First-principles data

[r2SCAN] Mo7Re4RuAl2 in P4/mmm, (107) surface: E_vac − EF = 4.75 eV
[r2SCAN] Ag1 Be3 Co1 Cu5 in P4mm, spin-orbit: if heavy: ω_log = 22.0 meV, electron–phonon coupling constant times mean square phonon energy (r2SCAN, including any spin–orbit correction) = 238 meV²
[LDA] PrRu4B4 in P42/n, (100) surface: E_surf = 2.59 J/m^2
[r²SCAN+rVV10] KCu2VTe4 in Ama2: shear modulus μ = 10 GPa, Young modulus = 26 GPa
[r²SCAN's bands fitted to HSE06's (with spin-orbit coupling)] strontium nickelate in R32, temperature: 600, bands: hse06, doping: 19: band gap (+) or band overlap (−) of the band structure used, in HSE06 with SOC = 2.00 eV
[r²SCAN+U] Rb2CoO4 in Pnma: calculated density = 3.85 g cm⁻³
[PBEsol] Rh2Te in Pnma, (112) surface: E_surf = 1.15 J/m^2
[r²SCAN, intrinsic part, bands filled at 300 K] Hf4 Ni1 Si1 in P4/mcc (remark: without its moments): spin Hall conductivity σSH from the r2SCAN meta-GGA = -406 ħ/e S/cm, r²SCAN intrinsic SHC for a spin current polarized along its flow direction = 79 ħ/e S/cm